DFT results

Compound  Space group  Case  Functional  Remark  Result  experimental value
NaGaSb  C2/m  -  TM  -  theoretical bandgap 0.00 eV  -
SrCaSb  I4/mmm  -  r²SCAN  -  ΔE_f -1.11 eV per atom  -
Mg₄CdZnS₆  P2/m  at a pressure of 2 GPa  HSE06  -  length of lattice vector a 6.359 Å; lattice parameter b 3.667 Å; lattice parameter c 8.969 Å; D_calc 3.711 g/cm3; ⟨d_NN⟩ 2.573 Å; shortest Mg–neighbor distance in the first coordination shell 2.554 Å  -
NbPdSi  Pnma  +1% uniaxial strain along [100]  HSE06  -  density of electronic states g(E) within roughly 0.4 eV on either side of the Fermi level 0.418 states/eV per atom; energy relative to the unstrained structure 0.857 meV/atom; σ (uniaxial, tension positive) 1.867 GPa  -
Fe₃GaIn₂  P4/mmm  -  r²SCAN  doubtful: it relaxed to a cell whose proportions differ from the given one's by over 8%; without LO-TO splitting  ω_max(Γ) 216 cm-1  -
SrPtAg₄  P6̄m2  -  SevenNet-l3i5 (machine-learned potential)  -  frequency of the lowest Γ-point optical mode (negative values denote imaginary frequencies) 25.54 cm-1  -
HfMnIrGe  F4̄3m  with the lattice vectors of TiMnIrGe  PBEsol  -  m_h* (harmonic average over directions) 0.229 m0; G_VRH 120.7 GPa; Young's modulus E in the Hill approximation 323.6 GPa; second-order elastic constant C11 505.0 GPa; second-order elastic constant C12 255.5 GPa  -
Li₂TeCl₆  P3̄1m  -  DSH  -  theoretical bandgap 4.51 eV  -
Cd₂Hg₂SSe₂Te  Amm2  -  PET-OMat-S (machine-learned potential)  -  frequency of the lowest Γ-point optical mode (negative values denote imaginary frequencies) 17.17 cm-1  -
Ag₂CuAu₉  C2/m  (100) in-plane biaxial strain of +0.75%  SevenNet-0 (machine-learned potential)  -  energy relative to the unstrained structure 0.418 meV/atom; mean in-plane stress (negative in compression) 0.509 GPa  -
Hf₂OF₅  Immm  -  BEEF-vdW  -  density of electronic states g(E) within roughly 0.2 eV on either side of the Fermi level 0.423 states/eV per atom  -
Ga₃AlP₂As₂  Fmm2  under biaxial strain of +1.5% in the (100) plane, other dimensions fixed  PBEsol  -  energy relative to the unstrained structure 5.033 meV/atom; mean in-plane stress (negative in compression) 2.683 GPa  -
HfCr₄Zn₃  P4/mmm  -  PBEsol+DMFT  not the ground state  largest paramagnetic-state d-shell local moment at long times 3.736 μ_B; largest instantaneous d-shell moment m_inst 3.915 μ_B  -
VSnO₄  I4₁md  udud magnetic order  HSE06  -  maximum local spin moment 0.978 μ_B  -
HfTa₂AlC₃  R3m  -  r²SCAN  -  theoretical bandgap 0.00 eV  -
AuI  Cmcm  -  RPA@r²SCAN  doubtful: it includes the strain energy of another functional's geometry  ΔE_f -0.12 eV per atom  AuI (P42/ncm): formation enthalpy 0 eV/atom (298 K)